{"formula": "Gd₂YMg₂Si₃O₁₁N", "sg": "I4̄, no. 82", "case": "site: Gd2", "xc": "r2SCAN+U ΔSCF, scaled to measurement", "lowest Ce³⁺ 4f–5d absorption energy [eV]": 1.79}